Simulation summary

crystal  symmetry  system  functional  remark  result
thermal ALD of MoSi2 on Si-terminated tetragonal MoSi2(112) from Mo(N(CH3)2)4, then SiH4, then H2  -  doses: 10 Pa for 2 s then 100 Pa for 10 s then 100 Pa for 10 s, with 5 s purges  a mean-field microkinetic model on optB88-vdW//rev-vdW-DF2 (worse than guessing on published processes)  this model missed its lab check; growth from the precursor alone may be false; the model has no sink for the precursor's carbon, so any that stays limits growth; unlimited, CVD-like growth from an endless supply of gas, off the film's composition, with solid Si3N4 favoured  net Mo growth per cycle at 200 °C 1.5 atoms/nm²; net Si growth per cycle at 200 °C 1.5 atoms/nm²; net Mo growth per cycle at 300 °C 73 atoms/nm²; net Si growth per cycle at 300 °C 18 atoms/nm²
CH3C(CH2)OH adsorbed on Ru/Si-terminated CsCl-type RuSi(110)  -  -  rev-vdW-DF2  -  ΔZPVE on adsorption 0.03 eV; total net Bader charge summed over the adsorbate atoms 0.11 e; work function change upon adsorption at one adsorbate per 0.97 nm² -0.80 eV; wavenumber of the stiffest harmonic adsorbate mode 3409 1/cm
acetylacetone (enol) adsorbed on aminated monoclinic HfO2(001), with 3.8 bridging NH2 and 3.8 bridging OH per nm²  -  undissociated, 0.95 molecules/nm²  r²SCAN+rVV10  not checked against measurements; the surface is metastable, as it has a lower form; at best metastable, as a reacted form is lower in r2SCAN+rVV10  E_ad (negative values indicate attraction to the surface) -0.82 eV
clean (110) surface of tungsten  -  reaction Mo(PhEt)2 → C16H19Mo* + H* (by C-H scission; Mo(PhEt)2 = bis(ethylbenzene)molybdenum) at a full inhibitor layer of ethanol (bound by EtOH → C2H5O* + ½ H2; 6.7 per nm²), less one molecule per cell,, cell footprint 1.48 nm², gas pressure set to 10 Pa  transition-state theory on r²SCAN+rVV10  not checked against measurements; an unconfirmed saddle; assumes that the H is carried off; the inhibitors move aside, over an unknown barrier; the reference layer relaxed to a lower form; with estimated vibrations  log10 of the net rate per site in s⁻¹ at 150 °C, ignoring competing reactions -10.1; log10 of the net rate per site in s⁻¹ at 250 °C, ignoring competing reactions -8.7; log10 of the net rate per site in s⁻¹ at 350 °C, ignoring competing reactions -7.8
amorphous In-Ga oxide (In:Ga = 1:1)  -  O atom (bonded to 4 In; 3.76 Å from the defect) at an O vacancy (charge +2; the missing O was bonded to 2 In and 1 Ga; nearest metals Ga at 2.5 Å, In at 2.5 Å, In at 2.6 Å, Ga at 2.7 Å and In at 3.4 Å)  LAK on r²SCAN geometries  such values missed their lab check; a learned potential made the glass  ¹⁷O quadrupolar coupling constant C_Q 2.58 MHz
polar orthorhombic (Pca21) Hf0.5Zr0.5O2 with Y on 6.25% of the cation sites, Ge on 3.12% of the cation sites and compensating vacancies on 1.56% of the O sites  -  stress-free, one quasi-random Zr15Hf14Y2GeO63 cell  DFT-PBEsol  -  direction-averaged clamped-strain static permittivity 25.8; clamped static relative permittivity along a (long axis) 21.8; static dielectric tensor component ε_22 at constant strain 27.0; static dielectric constant parallel to the polarization axis c at constant strain 28.6
amorphous Ta2O5 with 4.7 OH/nm²  -  reaction O-H* + Hf(NMe2)4 → O-Hf(NMe2)3* + HNMe2 (Hf(NMe2)4 = tetrakis(dimethylamido)hafnium) at a full inhibitor layer of ethanol (bound by EtOH + OH* → C2H5O* + H2O; 4.7 per nm²), less one molecule per cell,, cell footprint 1.27 nm², gas pressure set to 10 Pa  transition-state theory on r²SCAN+rVV10  not checked against measurements; an upper limit; one patch of a glass that a learned potential made; the slab has a lower form; with estimated vibrations  log10 of the net rate per site in s⁻¹ at 150 °C, ignoring competing reactions 4.1; log10 of the net rate per site in s⁻¹ at 250 °C, ignoring competing reactions 4.1; log10 of the net rate per site in s⁻¹ at 350 °C, ignoring competing reactions 4.0
the aqueous equilibrium [MnCl2(H2O)4] ⇌ [MnCl2(OH)(H2O)]⁻ + 2 H2O + H⁺  -  -  LC-ωPBE-D3(BJ)/SMD//B3LYP-D4 with no outer waters and a literature proton hydration energy  the same calculation in ωB97M-V/SMD missed its lab check; the method's mean absolute error on like measurements is 4.1 log units  pKa (25 °C) 10.0
InGaZnO4 in the amorphous state  -  O atom (bonded to 2 In and 1 Ga; 2.88 Å from the defect) at interstitial H (charge -1; as H on metal; nearest metals Zn at 1.7 Å, In at 1.9 Å, Zn at 2.4 Å, In at 3.1 Å and Ga at 3.5 Å)  LAK on r²SCAN geometries  such values missed their lab check; a learned potential made the glass; usually not the lowest form at this charge  ¹⁷O quadrupolar coupling constant C_Q 3.98 MHz
standard-density a-SiO2 network prepared by the bond-switch technique  -  one Ar atom  r²SCAN+rVV10  this method missed its lab check on average over such films; the glass is a bond-switching model  energy barrier for permeation from the gas phase to the highest saddle point on the most favourable path through the glass, median across 5 simulation cells 0.93 eV; ZPE-corrected permeation barrier (highest point on the lowest-barrier path through the glass, relative to the free gas, median of 5 cells) 0.95 eV; 5-cell median of the bottleneck energy on the easiest diffusion path through the glass, relative to the most stable site 1.13 eV; ZPE-corrected diffusion barrier (highest point on the lowest-barrier path through the glass, relative to the most stable site, median of 5 cells) 1.14 eV
amorphous indium-gallium oxide (3:1 In:Ga)  -  In atom (bonded to 6 O; 3.54 Å from the defect) at interstitial H (charge -1; as a hydroxyl; nearest metals In at 2.6 Å, In at 2.6 Å, In at 2.6 Å, In at 2.8 Å and In at 3.1 Å)  LAK on r²SCAN geometries  such values missed their lab check, which had only other elements; a learned potential made the glass; it may ionize in a larger cell; metals trap two of the electrons, and in HSE06 such forms are almost never as stable as charge +1; includes a lasting rearrangement of the glass; the sign means little, as η is near 1  ¹¹⁵In NQCC (C_Q) -200 MHz
AlHMe2 adsorbed on bare Rh(111)  -  coverage 1.01 per nm², intact  r²SCAN+rVV10  this method missed its lab check; counts from the monomer, though the vapour can be largely dimers; at best metastable, as a reacted form is lower in r2SCAN+rVV10  E_ad (negative values indicate attraction to the surface) -2.54 eV
amorphous mixed oxide of indium, gallium and zinc in the atomic proportions 1:3:2  -  Ga atom (neighbours O at 1.87, 1.91 and 1.92 Å; H at 1.62 Å; nearest metal Zn at 2.88 Å; 1.62 Å from the defect) at an O vacancy holding one H (charge +1; as H on metal; the missing O was bonded to 1 Ga and 3 Zn; nearest metals Ga at 1.7 Å, Zn at 2.1 Å, Zn at 2.1 Å, Zn at 2.3 Å and Ga at 3.0 Å)  r²SCAN ΔSCF  not checked against measurements; a learned potential made the glass; without the cell's charged background, about 0.2 eV higher per unit of positive charge  Ga 2p chemical shift in binding energy, referenced to the average of all Ga sites in the defect-free film 0.49 eV
gaseous GeH2(AsH3)⁺  -  doublet, cation of: (arsine)dihydridogermanium  ωB97X-D3(BJ)  -  ZPE correction 1.092 eV; lowest harmonic wavenumber ν̃_min 114 1/cm; highest harmonic vibrational frequency 2406 1/cm
isolated neutral B–P atom pair  -  pair energy minus the sum of the isolated-atom energies, lowest state found  scalar-relativistic MP2  not checked against measurements  interaction potential at an internuclear distance of 0.8 Å 53.54 eV; interaction potential at an internuclear distance of 0.9 Å 34.76 eV; interaction potential at an internuclear distance of 1 Å 21.37 eV; interaction potential at an internuclear distance of 1.1 Å 11.88 eV; interaction potential at an internuclear distance of 1.2 Å 5.482 eV; interaction potential at an internuclear distance of 1.3 Å 1.416 eV
hydroxyl-covered anatase TiO2(001) with a terminal OH density of 4.7 × 10¹⁴ cm⁻²  -  O atom (in C9H21O6Ti; bonded to C and O; accepting an H bond from O) of the adsorbed product of the step O-Ti(OiPr)3* + O3 → O-Ti(OiPr)2(OCMe2-OOOH)* (earlier: Ti(OiPr)4 binds at O-H and loses OiPr as iPrOH), adsorbate coverage of 0.78 per nm²  r²SCAN on r²SCAN+rVV10 geometries  the real surface's full reconstruction is left out; the product may have lower forms  ground-state Bader charge of O -0.64 e; Bader charge of O with the core hole (hole charge included) -0.40 e; number of electrons gained by the adsorbate on core-hole formation from Bader analysis, which overestimates the charge transfer 0.14
gaseous AlMe(vinyl)  -  name: methyl(vinyl)aluminium  ωB97M-V//ωB97X-D3(BJ)  -  Al 3p AO contribution to the excess-electron MO (optimized anion) 38 %; Al 3s AO contribution to the excess-electron MO (optimized anion) 35 %; C 2p AO contribution to the excess-electron MO (optimized anion) 10 %; H 1s AO contribution to the excess-electron MO (optimized anion) 5 %; C 2s AO contribution to the excess-electron MO (optimized anion) 4 %; share of the attached electron's orbital in the relaxed anion not accounted for by the isolated atoms' occupied shells 8 %
In3AlAs4  P-43m  interstitial C, an ordered alloy  hybrid DFT (HSE06)  -  nearest-neighbor C-As distance (charge state +2) 1.89 Å; nearest-neighbor C-Al distance (charge state +1) 1.89 Å; nearest-neighbor C-As distance (charge state 0) 1.84 Å
gas-phase reaction Al(iPrCp)3 → Al(iPrCp)2 + iPrCp  -  -  ωB97M(2)//PBE0-D3(BJ)  not checked against measurements  bond strength as the dissociation enthalpy at T = 298 K 276.7 kJ mol⁻¹
the gas-phase reaction NH2Br → NH2 + Br  -  -  a collision-limit estimate on r²SCAN-D4//PBE0-D3(BJ)  not checked against measurements  common logarithm of an upper bound on the high-pressure-limit rate constant in s⁻¹ at 200 °C -6.2; common logarithm of an upper bound on the high-pressure-limit rate constant in s⁻¹ at 300 °C -2.3; common logarithm of an upper bound on the high-pressure-limit rate constant in s⁻¹ at 400 °C 0.5
Ti at the coincidence interface of Cu(111) with Ti(0001)  -  Γ = 1/0.66 atoms/nm², 4:3 interface supercell, twisted by 30°, Ti lattice strained -0.6% and -0.6%  DFT (r2SCAN)  not checked against measurements; an idealized interface, with no sites tried inside the Ti; the conductor would break within itself first  surface segregation energy of the solute at the Ti fracture surface relative to a substitutional site in bulk Cu (negative = favorable) 0.66 eV
vacancy-compensated Zn-doped wurtzite Al0.75Sc0.25N (Zn on 18.8% of cation sites, vacancies on 6.25% of N sites)  -  zero stress, one Al27Sc12Zn9N45 special quasirandom structure (SQS)  r²SCAN+rVV10  -  average volume per cation 23.42 Å³; c/a lattice parameter ratio 1.546; mean u parameter 0.4009
Al vacancy complexed with substitutional O on the N site at the 180° (10-10) domain wall in wurtzite AlN  -  {10-10} inversion domain boundary, IDB* structure, charge state q = -2, defect at (0.333, 0.667, 0) and (-0.333, 0.333, 0) in fractions of the nonpolar parent cell, defect coverage one per 93 Å²  LDA on r²SCAN+rVV10 geometries  not checked against measurements; uncorrected for its images' field, which can attract the wall  trapping energy of the defect at the domain wall, positive if attractive 0.646 eV; magnitude of the defect energy difference between the two domains 0.000 eV
CdPt2Sr2  Immm  relaxed using the r2SCAN functional, a the shortest axis and c the longest  HSE06 + Boltzmann transport with a constant mean free path  not checked against measurements  orbital magnetoresistance with the field perpendicular to the current (three-axis average, field × mean free path = 100 T nm) 0.92 %; orbital magnetoresistance with the field perpendicular to the current (three-axis average, field × mean free path = 1000 T nm) 29 %; ordinary (orbital) longitudinal magnetoresistance averaged over three axes at a field–mean-free-path product of 100 T nm 0.46 %; ordinary (orbital) longitudinal magnetoresistance averaged over three axes at a field–mean-free-path product of 1000 T nm 12 %
gas-phase reaction YCp2(hmds) → YCp2 + hmds  -  hmds: bis(trimethylsilyl)amido  PBE0-D3(BJ)  -  R(Y-N_LG) in the reactant, LG = leaving group 2.213 Å; total WMBO to the leaving ligand 0.68; relaxed bond force constant k_relaxed for the bond that dissociates 164 N/m; q_Bader(LG), reactant (LG = leaving group) -0.73 e; non-ZPE-corrected dissociation energy to fragments in their unrelaxed geometries 489 kJ mol⁻¹
AlN, layered hexagonal, buckling suppressed by constraint, cation-site dopants Ca (8.33%) and Si (8.33%)  -  epitaxially strained to the (0001) plane of the wurtzite phase at +2% biaxial strain, single Al40Ca4Si4N48 SQS  DFT (LDA)  not checked against measurements  ΔE vs. wurtzite film 277.2 meV per formula unit
Nb(CH2)(CH3) on Si-terminated NbSi2(10-12)  -  -  rev-vdW-DF2  -  total net Bader charge summed over the adsorbate atoms -0.31 e; work function change upon adsorption at one adsorbate per 1.53 nm² -0.25 eV; wavenumber of the stiffest harmonic adsorbate mode 3003 1/cm
amorphous Ga-Zn oxide (Ga:Zn = 1:1)  -  O atom (bonded to 1 Ga and 3 Zn; 2.93 Å from the defect) at an O vacancy (charge 0; the missing O was bonded to 2 Ga and 2 Zn; nearest metals Ga at 1.4 Å, Ga at 1.6 Å, Zn at 2.3 Å, Zn at 2.8 Å and Zn at 2.9 Å)  HSE06 on r²SCAN geometries  such values missed their lab check; a learned potential made the glass  ¹⁷O quadrupolar coupling constant C_Q -2.15 MHz
hcp Ru(0001) / Mo-terminated A15 Mo3Al(001) junction  -  layers listed bottom to top, 15:4 commensurate supercell, up to 1.7% strain, close-packed directions misaligned by 14° between successive crystals  DFT-PBEsol  the same calculation in r2SCAN missed its lab check; an idealized interface; a lower structure may exist  work of adhesion between the lower Ru and the upper Mo3Al 5.12 J/m²
an adlayer of atomic H on Ru(0001)  -  1.02 nm² cell  optB88-vdW//rev-vdW-DF2  -  integral formation energy per adsorbate at 1.0 nm⁻², referred to gaseous H2 -0.55 eV; integral formation energy per adsorbate at 3.9 nm⁻², referred to gaseous H2 -0.56 eV; integral formation energy per adsorbate at 7.9 nm⁻², referred to gaseous H2 -0.53 eV; integral formation energy per adsorbate at 9.8 nm⁻², referred to gaseous H2 -0.52 eV; integral formation energy per adsorbate at 11.8 nm⁻², referred to gaseous H2 -0.51 eV; integral formation energy per adsorbate at 13.8 nm⁻², referred to gaseous H2 -0.50 eV
Os2SrP2  I4/mmm  relaxed using the r2SCAN functional  LAK + Boltzmann transport with a constant mean free path  not checked against measurements  orbital magnetoresistance with the field perpendicular to the current (three-axis average, field × mean free path = 100 T nm) 0.39 %; orbital magnetoresistance with the field perpendicular to the current (three-axis average, field × mean free path = 1000 T nm) 23 %; ordinary (orbital) longitudinal magnetoresistance averaged over three axes at a field–mean-free-path product of 100 T nm 0.048 %; ordinary (orbital) longitudinal magnetoresistance averaged over three axes at a field–mean-free-path product of 1000 T nm 1.9 %
C  Fd-3m  F_C defect, charge 0, spin 3/2, about C3v symmetry, nucleus: C with 4 C at 1.53 to 1.55 Å, 2.32 Å from the atom with the most spin, mean of 6 alike  PBEsol on HSE06 geometries  a state with opposed spins is lower; not HSE06's ground state  isotropic HFCC for ¹³C 12.2 MHz; dipolar part of the ¹³C hyperfine interaction, (A∥ − A_iso)/2 1.46 MHz; Voronoi spin population of the atom 0.037 electrons